Simulation summary

| formula | space group | case | functional | WF [eV] |
|---|---|---|---|---|
| Mg5TiZn6 (001) surface | Cmmm | 3 Zn termination above Mg2Ti | r2SCAN | 3.86 |
| Hf3Cu4Si4 (100) surface | Immm | Hf3Cu4Si4 termination above Hf3Cu4Si4 | r2SCAN | 4.65 |
| L12 Fe3Ge (110) surface | - | FeGe termination above 2 Fe | r2SCAN | 4.35 |
| YAuIn (10-10) surface | P-62m | In termination above Au | r2SCAN | 4.42 |
| SmRh2B2C (101) surface | I4/mmm | Rh termination above B | r2SCAN | 4.62 |
| SnNb5Se8 | C2/m | (201) surface, ending in Sn over Se | r2SCAN | 4.00 |
| L12 Cu3Al | Pm-3m | (111) surface, ending in Cu3Al over Cu3Al | r2SCAN | 4.86 |
| Ho2Ni2In (001) surface | Cmmm | a half-occupied layer of Ho termination above Ni2In | r2SCAN | 3.12 |
| Mn6N (001) surface | C2/m | 3 Mn termination above 3 Mn | r2SCAN | 4.50 |
| CeCuPb (10-10) surface | P63/mmc | a half-occupied layer of Ce termination above CuPb | r2SCAN | 2.14 |
| Heusler PrAu2In (100) surface | - | PrIn termination above 2 Au | r2SCAN | 3.24 |
| ScTaGe (101) surface | P4/nmm | Ge termination above Ta | r2SCAN | 4.54 |
| Li2AuGe (110) surface | F-43m | Li2AuGe termination above Li2AuGe | r2SCAN | 4.02 |
| Y3Ni4B4C3 | I4/mmm | (101) surface, ending in Ni over B, C and Y | r2SCAN | 4.11 |
| LaNi3In6 (010) surface | Pmmn | Ni termination above a half-occupied layer of In, a half-occupied layer of In and LaNiIn2 | r2SCAN | 3.86 |
| SrLaO2(O2) | Cm | (100)-oriented surface, O termination above O, O and La | r2SCAN | 5.71 |
| LaNiRhSbP | P4/nmm | (100) surface, ending in LaNiRhSbP over LaNiRhSbP | r2SCAN | 4.04 |
| TiV3O9 | C2/c | (110) surface, ending in O over O, O and V | r2SCAN | 6.26 |
| LiSmGe (11-21) surface | P-62m | a half-occupied layer of Li termination above Ge | r2SCAN | 3.14 |
| MgCu4Sn-type LaMgNi4 (111) surface | - | a half-occupied layer of Ni termination above Mg | r2SCAN | 3.56 |
| La4GeAsSe2 | P2/m | (100) surface, ending in half a plane of Se over 2 La | r2SCAN+rVV10 | 4.08 |
| GdAl (001) surface | Cmcm | a half-occupied layer of Al termination above Gd2Al | r2SCAN | 3.72 |
| SrPd3Al2 (10-11) surface | P6/mmm | SrPd2 termination above Al | r2SCAN | 3.08 |
| brownmillerite Ca2MnAlO5 (101) surface | - | Mn termination above CaO2 | r2SCAN | 3.32 |
| CaSn3 (100) surface | Pm-3m | CaSn termination above 2 Sn | r2SCAN | 2.91 |
| Ca2Ni3CuSi2 (10-10) surface | P3m1 | CaNi2 termination above 2 Si | r2SCAN | 3.36 |
| La3MgBi5 (10-11) surface | P63/mcm | Bi termination above La | r2SCAN+rVV10 | 3.81 |
| Cu2NiF5 (010) surface | Cmcm | 2 F termination above 2 Cu | r2SCAN | 5.78 |
| LaMgPd2Ge2 (10-10) surface | P-3m1 | a half-occupied layer of LaMg termination above PdGe | r2SCAN | 3.32 |
| Ti4InN (021) surface | Cmcm | Ti termination above In | r2SCAN | 3.86 |
| Y7In3N2 (110) surface | Cmmm | a half-occupied layer of In termination above Y | r2SCAN | 3.35 |
| Ni7Si8 | P2/m | (001) surface, ending in Si over Ni | r2SCAN | 4.57 |